DFT results

Formula & Space group & Case & Theory & Remark & Result \\
\hline
Se3 Te1 W2 & No. 156 & - & PET-OMat-S (machine-learned potential) & doubtful: it includes the strain energy of another functional's geometry & formation energy per atom -0.4 eV/atom \\
Mo1 Se6 Ti2 & No. 12 & - & LDA & - & mean density of states in a window of roughly ±0.2 eV centred on E$_{F}$ 0.621 states/eV per atom \\
Br1 Cl3 Li4 & No. 65 & -2% uniaxial strain along [100] & revPBE & without LO-TO splitting & maximum zone-center phonon frequency (no LO-TO splitting) 381 cm^-1 \\
Sn2ZrSiGe4 & Cm & Cm order with 0% unlike pairs & PET-OMAD-S (machine-learned potential) & - & mean atomic volume 25 Å^3/atom \\
Bi1 Sb1 Sn1 Te4 & - & 2D slab & PBEsol & - & unit cell dimension a 4.331 Å; nearest-neighbor distance averaged over all atoms 3.059 Å; thickness between the outermost atoms 11.10 Å \\
Cr3 Ga2 Nb3 & No. 25 & - & PBE & - & total magnetic moment per atom 0.1 Bohr magnetons per atom \\
As6 Ga1 In7 Sb2 & No. 6 & +1.6% biaxial strain in the (100) plane & PBEsol & - & mean atomic volume 30 Å^3/atom \\
InGaS2 & R3m & on the lattice of InGaSe2 & LDA & without LO-TO splitting & maximum zone-center phonon frequency (no LO-TO splitting) 299 cm^-1 \\